Computed values

DFT-LDA run on TaIr2Cu (No. 139) finished: E_form = -0.43 eV per atom
optPBE-vdW run on Cd2SnS2Se (No. 156) finished: isotropic shear modulus μ (Hill approximation) = 26.05 GPa, modulus of elasticity (Hill average) = 68.35 GPa, single-crystal elastic constant C11 = 94.97 GPa, single-crystal elastic constant C12 = 43.98 GPa, single-crystal elastic constant C13 = 44.21 GPa, single-crystal elastic constant C33 = 90.14 GPa
HSE06 hybrid DFT run on La2AlSi2 (No. 71) finished: compression modulus = 75 GPa
DFT (PBEsol) run on GaB2P3 (No. 156), at 16 GPa finished: lowest optical-branch frequency at the BZ center (negative for an imaginary mode) = 86.61 cm-1
optB86b-vdW run on WHfO4 (No. 44) finished: DOS within ~0.2 eV of EF = 0.535 states/eV per atom
AM05 run on GeSi2C2Sn (I-4m2) finished: E_form = 0.46 eV per atom
DFT-LDA run on Lu2TaNbSe8 (C2) finished: DOS within ~0.4 eV of EF = 0.132 states/eV per atom
PBEsol+SOC run on MnFe7N2 (No. 139) (remark: not the ground state) finished: calculated bandgap energy = 0.00 eV
rVV10 run on SiGeCl4 (Pmn21), +3% biaxial strain in the (100) plane finished: calculated Eg (direct) = 1.863 eV
r2SCAN meta-GGA run on GaP2 (No. 205), on the lattice of SiP2 finished: EPC constant λ = 0.397, electron mean free path λ (300 K) = 9.112 nm
SOGGA run on Ba2AuCu2 (No. 166), on the lattice of Ba2RhCu2 finished: DOS within ~0.2 eV of EF = 0.762 states/eV per atom
DFT (PBEsol) run on HfZrZn2Cu2Al2 (No. 115) finished: single-crystal elastic constant C33 = 165.2 GPa, single-crystal elastic constant C44 = 51.91 GPa, Hill-averaged Poisson ratio = 0.357, polycrystalline longitudinal elastic wave velocity vl = 4.793 km s⁻¹, transverse sound velocity vt of the polycrystalline aggregate = 2.260 km s⁻¹, θD from elastic constants = 305.6 K
DFT (PBEsol) run on Nb2TiSiC4 (P3m1) finished: lowest optical-branch frequency at the BZ center (negative for an imaginary mode) = 85.40 cm-1
DFT (PBEsol) run on L12 Pt3Ag (No. 221), +2% uniaxial strain along [110], other dimensions held finished: DOS within ~0.2 eV of EF = 0.939 states/eV per atom, average electron speed at the Fermi level = 4.159 10⁵ m/s, strain energy = 6.113 meV atom⁻¹, tension-positive uniaxial stress = 6.137 GPa
rev-vdW-DF2 run on LiCu3TiTe4 (P-43m) finished: lowest optical-branch frequency at the BZ center (negative for an imaginary mode) = 54.22 cm-1
HSE06 hybrid DFT run on HfSe (P-6m2), on the lattice of TiSe finished: lowest optical-branch frequency at the BZ center (negative for an imaginary mode) = 277.1 cm-1